First-principles data

AgAuIn₂O₄ (#187) by r²SCAN => rms displacement of O along c at 298 K 0.082 Å, square root of the mean-square displacement (MSD) of O along an axis normal to c at 298 K 0.087 Å
CaBe₂As₂ (#164), hole-type charge carriers by r²SCAN + spin-orbit coupling (remark: The undoped crystal's own electrons and holes change the coefficient by 10 μV/K or more up to 10¹⁸ per cm³ at 900 K, and the second set's often at heavier doping and lower temperature too. Those values hang on the gap, and on giving electrons and holes the same relaxation time. r2SCAN usually makes a gap too narrow. HSE06 gives these bands a gap of 1.14 eV) => (S²σ/τ)_max at T = 300 K subject to abs(S) ≥ 100 μV/K 2.7 ×10¹⁰ W/(m K² s), (S²σ/τ)_max at T = 600 K subject to abs(S) ≥ 100 μV/K 13 ×10¹⁰ W/(m K² s)
ZnSb₂ (#14) by HSE06 + spin-orbit coupling => Seebeck coefficient S of the undoped material in its most conductive direction at 600 K 107 μV K⁻¹, Seebeck coefficient S of the undoped material in its most conductive direction at 900 K 58 μV K⁻¹, Seebeck coeff. (intrinsic, 2nd most conductive direction, 600 K) 103 μV K⁻¹, Seebeck coeff. (intrinsic, 2nd most conductive direction, 900 K) 131 μV K⁻¹, Seebeck coefficient S of the undoped material at 600 K along the principal axis of lowest conductivity -594 μV K⁻¹, Seebeck coefficient S of the undoped material at 900 K along the principal axis of lowest conductivity -328 μV K⁻¹
Ba₂Mn₂O₅ (#74) by r²SCAN+U => average phonon frequency 253 1/cm, Debye temp. (from avg. phonon frequency) 485 K, maximum phonon gap width Δω_max 34 1/cm, zero-point vibrational energy 47.0 meV/atom, c_V(298 K) 0.418 J/(g K)
Mn₂FeO₅ (#63) by r²SCAN+U (remark: has imaginary modes) => phonon ω_min (imaginary modes negative) -223 1/cm
cubic NiSe₂ by r²SCAN (remark: without LO-TO splitting) => highest Γ-point phonon frequency 266 1/cm
NdAl3(BO3)4 (R32) by r²SCAN => peak center of the strongest Raman line 1023 1/cm, percentage of the total Raman spectral area in the strongest line 24, Raman efficiency of the strongest peak 11 ×10⁻⁹ per cm per sr, total Raman scattering efficiency S 47 ×10⁻⁹ per cm per sr, average electronic dielectric constant 3.13
AgScTe₂ (#160) by r²SCAN+rVV10 and r²SCAN => stiffness coefficient c11 74.9 GPa, stiffness coefficient c12 33.4 GPa, stiffness coefficient c13 44.2 GPa, stiffness coefficient c33 105 GPa, stiffness coefficient c44 9.3 GPa, stiffness coefficient c14 -3.6 GPa
alpha-Hg₂MoO₄ (#15), evaluated at temperature T = 600 K by r²SCAN+rVV10 => κ_ph 1.2 W/m·K, κ_L (isotopically pure) 1.2 W/m·K, κ_L at 100 nm grain size 1.0 W/m·K, lattice component of thermal diffusivity 0.49 mm²/s, volumetric specific heat at constant volume 2.42 MJ/(m³ K), heat-capacity-weighted anharmonic linewidth-to-frequency ratio in percent 7.4
ZnMnF₆ (#148), evaluated at temperature T = 300 K by r²SCAN+U => a-axis lattice thermal conductivity 4.8 W/m·K, κ_L,b 4.8 W/m·K, κ_lat (c axis) 6.5 W/m·K
Sr₃CoON₂ (#123) by r²SCAN => per-axis rms displacement of Sr atoms from equilibrium at 0 K 0.040 Å, per-axis rms displacement of Co atoms from equilibrium at 0 K 0.044 Å, per-axis rms displacement of O atoms from equilibrium at 0 K 0.065 Å, per-axis rms displacement of N atoms from equilibrium at 0 K 0.061 Å
Na2S2O3 (P21/c) by r²SCAN => root-mean-square displacement of sodium atoms along a at 298 K 0.150 Å, Na rms displacement from equilibrium along b, ⟨u_b²⟩^(1/2), at 298 K 0.150 Å, rms displacement of Na along c at 298 K 0.135 Å, root-mean-square displacement of sulfur atoms along a at 298 K 0.117 Å, S rms displacement from equilibrium along b, ⟨u_b²⟩^(1/2), at 298 K 0.126 Å, rms displacement of S along c at 298 K 0.121 Å